First-principles data

| Formula | Space group | Case | Theory | Remark | Result |
|---|---|---|---|---|---|
| monoclinic ordered ZnGeP1.5Sb0.5 | #5 | - | DFT (r2SCAN) | doubtful | average electron effective mass 0.13 m0 |
| hexagonal Co5W | #189 | - | DFT (PBEsol) | - | density 12.14 g/cc; avg. NN distance r_NN 2.456 Å; lattice parameter along the a axis 4.354 Å; unit-cell parameter c 3.987 Å; average distance from the Co site to its 12 nearest neighbors 2.486 Å |
| Hf3ZrMo2N6 | P-6m2 | - | rVV10 | - | V/N 12 Å3/atom |
| monoclinic ordered Cd0.5Zn0.5S0.5Se0.5 | #6 | - | DFT (r2SCAN) | - | lattice parameter along the a axis 6.625 Å; cell length b 4.049 Å; unit-cell parameter c 7.134 Å; density 5.012 g/cc; avg. NN distance r_NN 2.420 Å; lattice parameter β (conventional cell) 90.02 degrees |
| Mg5NbO6 | C2/m | - | DFT (r2SCAN) | doubtful: a missing or small moment may come from starting with too little spin, or none | electronic DOS in a window of about ±0.4 eV centered on the Fermi energy 0.571 states/eV per atom |
| orthorhombic MgNa2Cl4 | #65 | - | DFT (PBEsol) | without LO-TO splitting | highest phonon wavenumber at q = 0 (without LO–TO splitting) 305 1/cm |
| Mg2CdN2 | I4/mmm | - | PET-OMat-S (machine-learned potential) | - | bulk elastic modulus 98 GPa |
| triclinic Al2Zn2CaSe6 | #1 | - | DFT (r2SCAN) | - | density 4.012 g/cc; avg. NN distance r_NN 2.422 Å; lattice parameter along the a axis 7.233 Å; cell length b 7.258 Å; unit-cell parameter c 7.477 Å; average distance from the Zn site to its 4 nearest neighbors 2.455 Å |
| monoclinic InTl2KBr4 | #10 | - | DFT-LDA | doubtful: it includes the strain energy of another functional's geometry | formation energy -1.2 eV atom⁻¹ |
| rhombohedral ordered Cd0.4Zn0.6O | #160 | - | DFT (PBEsol) | - | formation energy -1.2 eV atom⁻¹ |
| CsCl-type InPd | - | - | DFT-LDA | - | V/N 17 Å3/atom |
| B2 MnNi | - | +1.6% uniaxial strain along [110] | DFT (PBEsol) | without LO-TO splitting | highest phonon wavenumber at q = 0 (without LO–TO splitting) 262 1/cm |
| tetragonal Ta2BaP2 | #139 | - | r2SCAN+SOC | - | electronic DOS in a window of about ±0.2 eV centered on the Fermi energy 0.408 states/eV per atom |
| cubic CdSr4 | #221 | - | DFT (r2SCAN) | - | electronic DOS in a window of about ±0.2 eV centered on the Fermi energy 1.532 states/eV per atom; ħω_p (directional average) 3.112 eV; orientation-averaged ρλ product 19.52 10⁻¹⁶ Ω m² |
| tetragonal ordered Sn0.5Si0.5O2 | #82 | at 5 GPa | CHGNet 0.3.0+D3(BJ) (machine-learned potential) | doubtful: it relaxed to a cell whose proportions differ from the given one's by over 8% | V/N 13 Å3/atom |
| orthorhombic ordered Ga0.5Al0.5P0.75As0.25 | #42 | - | DFT (r2SCAN) | - | V/N 21 Å3/atom |